DFT results

At the phonons alone in r²SCAN, at 300 K level, intermetallic AgZn₃ (P-6m2, no. 187) shows a mean free path of electrons at 300 K in r2SCAN of 16.6 nm.

According to phonons alone in r²SCAN, at 300 K, the zirconium titanium carbide ZrTiC₂ (R-3m, no. 166) has a mean free path of electrons at 300 K in r2SCAN of 18.5 nm.

At the phonons alone in r²SCAN, at 300 K level, the scandium zirconium nitride ScZr₂N₃ (P-3m1, no. 164) shows a mean free path of electrons at 300 K in r2SCAN of 6.3 nm.

At the phonons alone in r²SCAN, at 300 K level, Y₂BC₂ (I4/mmm, no. 139) shows a mean free path of electrons at 300 K in r2SCAN of 5.2 nm.

At the phonons alone in r²SCAN, at 300 K level, the rhenium osmium boride ReOs₃B₄ (P-6m2, no. 187) shows a mean free path of electrons at 300 K in r2SCAN of 11.6 nm.

According to phonons alone in r²SCAN, at 300 K, the lithium nickel beryllium silicide LiNiBeSi (F-43m, no. 216) has a mean free path of electrons at 300 K in r2SCAN of 11.8 nm.

At the phonons alone in r²SCAN, at 300 K level, the scandium cobalt aluminum silicide ScCoAlSi (Cmc2₁, no. 36) shows a mean free path of electrons at 300 K in r2SCAN of 7.0 nm.

At the phonons alone in r²SCAN, at 300 K level, LiC6 (P63/mmc) shows a mean free path of electrons at 300 K in r2SCAN of 33.6 nm.

At the phonons alone in r²SCAN, at 300 K level, intermetallic LiPdGa₂ (Fm-3m, no. 225) shows a mean free path of electrons at 300 K in r2SCAN of 11.1 nm.

According to phonons alone in r²SCAN, at 300 K, intermetallic ErGa₃ (Pm-3m, no. 221) has a mean free path of electrons at 300 K in r2SCAN of 7.1 nm.

At the phonons alone in r²SCAN, at 300 K level, L10 HgPt shows a mean free path of electrons at 300 K in r2SCAN of 28.2 nm.

At the phonons alone in r²SCAN, at 300 K level, Sc4GeS3 (P4/mmm) shows a mean free path of electrons at 300 K in r2SCAN of 4.3 nm.

At the phonons alone in r²SCAN, at 300 K level, Ti₃HfB₄C₂ (R3m, no. 160) shows a mean free path of electrons at 300 K in r2SCAN of 37.5 nm.

At the phonons alone in r²SCAN, at 300 K level, intermetallic Mg₃Au₄Zn (P4/mmm, no. 123) shows a mean free path of electrons at 300 K in r2SCAN of 12.9 nm.

At the phonons alone in r²SCAN, at 300 K level, intermetallic Rb₃Au₇ (Cmmm, no. 65) shows a mean free path of electrons at 300 K in r2SCAN of 10.8 nm.

At the phonons alone in r²SCAN, at 300 K level, intermetallic Pt₄HgZn₃ (P4/mmm, no. 123) shows a mean free path of electrons at 300 K in r2SCAN of 29.6 nm.

According to phonons alone in r²SCAN, at 300 K, YTe2S (Cmcm) has a mean free path of electrons at 300 K in r2SCAN of 11.9 nm.

According to phonons alone in r²SCAN, at 300 K, ScV3B8 (P6/mmm) has a mean free path of electrons at 300 K in r2SCAN of 11.7 nm.

According to phonons alone in r²SCAN, at 300 K, the titanium vanadium boride TiVB₄ (P6/mmm, no. 191) has a mean free path of electrons at 300 K in r2SCAN of 12.3 nm.

According to phonons alone in r²SCAN, at 300 K, intermetallic HfNbBi₂ (P4mm, no. 99) has a mean free path of electrons at 300 K in r2SCAN of 17.9 nm.

According to phonons alone in r²SCAN, at 300 K, intermetallic Dy₂MgPd₂ (P4/mbm, no. 127) has a mean free path of electrons at 300 K in r2SCAN of 4.8 nm.

According to phonons alone in r²SCAN, at 300 K, the cobalt molybdenum telluride CoMoTe₄ (P6₃/mmc, no. 194) has a mean free path of electrons at 300 K in r2SCAN of 2.0 nm.

At the phonons alone in r²SCAN, at 300 K level, Ni₂Sm₃B₂N₃ (I4/mmm, no. 139) shows a mean free path of electrons at 300 K in r2SCAN of 6.3 nm.

According to phonons alone in r²SCAN, at 300 K, B₄CN₂ (Imma, no. 74) has a mean free path of electrons at 300 K in r2SCAN of 36.2 nm.

According to phonons alone in r²SCAN, at 300 K, the silver thallium selenide Ag₅TlSe (P4/nmm, no. 129) has a mean free path of electrons at 300 K in r2SCAN of 22.7 nm.

At the phonons alone in r²SCAN, at 300 K level, intermetallic LaGa₂ (P6/mmm, no. 191) shows a mean free path of electrons at 300 K in r2SCAN of 4.0 nm.

According to phonons alone in r²SCAN, at 300 K, Mg2AgB3 (Cmcm) has a mean free path of electrons at 300 K in r2SCAN of 16.2 nm.

At the phonons alone in r²SCAN, at 300 K level, the ruthenium osmium silicide Ru₃OsSi₄ (R-3m, no. 166) shows a mean free path of electrons at 300 K in r2SCAN of 40.8 nm.

According to phonons alone in r²SCAN, at 300 K, tetragonal tin monophosphide has a mean free path of electrons at 300 K in r2SCAN of 15.1 nm.

According to phonons alone in r²SCAN, at 300 K, KCo2Al8Si (Cmmm) has a mean free path of electrons at 300 K in r2SCAN of 29.8 nm.

According to phonons alone in r²SCAN, at 300 K, intermetallic CaNi₂CuZn₂ (Cmmm, no. 65) has a mean free path of electrons at 300 K in r2SCAN of 12.8 nm.

At the phonons alone in r²SCAN, at 300 K level, intermetallic DyNiSn (Pnma, no. 62) shows a mean free path of electrons at 300 K in r2SCAN of 5.5 nm.